crystal	space group	system	theory	remark	surface energy [J/m2]
zinc gallium sulfide	P-42m, #111	(1 1 0) facet	DFT-r2SCAN	-	0.66
LaCu5In	Pnnm	(010) surface	DFT-r2SCAN	-	1.31
Hf<sub>15</sub>RhC<sub>8</sub>N<sub>8</sub>	P1, #1	(1 0 -1) facet	DFT-r2SCAN	-	2.38
SmCuAl<sub>3</sub>	I4mm, #107	(1 0 0) facet	DFT-r2SCAN	-	1.46
K<sub>2</sub>(N<sub>3</sub>)Br	R-3m, #166	(11-20) facet	DFT-r2SCAN	-	0.18
La<sub>2</sub>MgGeO<sub>6</sub>	P2<sub>1</sub>/c, #14	(1 0 0) facet	DFT-r2SCAN	-	1.38
Y<sub>2</sub>Zr<sub>3</sub>Ge<sub>4</sub>	P2<sub>1</sub>/c, #14	(1 0 0) facet	r2SCAN+rVV10	-	1.55
MgF2	Pbca	(011) surface	DFT-r2SCAN	-	0.78
LuY17Ir6O36	P1	(120) surface	DFT-r2SCAN	may be polar	1.56
Sr5P8	C2/m	(021) surface	DFT-r2SCAN	-	0.73
Mn2Co3Al	P-3m1	(10-13) surface	DFT-r2SCAN	-	2.51
Mg<sub>8</sub>FeIn<sub>7</sub>F<sub>40</sub>	C2, #5	(1 0 -1) facet	DFT-r2SCAN	-	0.87
NaAu<sub>2</sub>Al<sub>2</sub>	P4/nmm, #129	(0 0 1) facet	DFT-r2SCAN	-	0.74
LiCdInSe<sub>3</sub>	P2<sub>1</sub>, #4	(0 0 1) facet	r2SCAN+rVV10	-	0.45
MgCuZn	Imma, #74	(0 1 0) facet	DFT-r2SCAN	-	1.44
Hg<sub>8</sub>Cd<sub>3</sub>MnTe<sub>12</sub>	P1, #1	(0 1 0) facet	r2SCAN+rVV10	-	0.29
Li<sub>15</sub>AgTa<sub>16</sub>O<sub>48</sub>	P-1, #2	(0 1 1) facet	DFT-r2SCAN	-	0.76
Hf<sub>2</sub>Co<sub>2</sub>Zn	P4/mbm, #127	(1 0 1) facet	DFT-r2SCAN	-	2.08
CaSnSe<sub>2</sub>	I4<sub>1</sub>/amd, #141	(1 0 1) facet	r2SCAN+rVV10	-	0.51
Mg<sub>8</sub>Cd<sub>7</sub>SnTe<sub>4</sub>Se<sub>12</sub>	P1, #1	(1 2 -1) facet	DFT-r2SCAN	-	0.37
LiSr<sub>17</sub>Cu<sub>18</sub>P<sub>18</sub>	P3m1, #156	(11-21) facet	DFT-r2SCAN	perhaps lowered by a distortion	0.97
HgCdTeSe	R3m, #160	(02-21) facet	r2SCAN+rVV10	-	0.41
magnesium molybdate	P-1, #2	(0 1 0) facet	DFT-r2SCAN	-	0.58
SrPd<sub>2</sub>Zn<sub>3</sub>	P6/mmm, #191	(21-32) facet	DFT-r2SCAN	-	1.05
NbGe	P2<sub>1</sub>3, #198	(2 0 1) facet	DFT-PBEsol	-	2.00
Sc3AuN	Pm-3m	(210) surface plane	DFT-r2SCAN	-	1.64
MoZn<sub>5</sub>	Immm, #71	(1 0 1) facet	DFT-r2SCAN	-	1.66
Sc<sub>2</sub>V<sub>2</sub>O<sub>7</sub>	C2/m, #12	(1 1 -1) facet	r2SCAN+U+rVV10	-	1.00
FeCo<sub>7</sub>	Im-3m, #229	(1 1 0) facet	DFT-r2SCAN	-	2.48
MgTaRh<sub>2</sub>	P4/mmm, #123	(1 1 0) facet	DFT-r2SCAN	-	1.63
Sc<sub>4</sub>Ni<sub>3</sub>Ru	P4/mmm, #123	(1 0 3) facet, spin-unpolarized	DFT-r2SCAN	-	1.70
Co<sub>16</sub>CuSi<sub>15</sub>	Fm-3m, #225	(1 1 1) facet	DFT-r2SCAN	-	1.76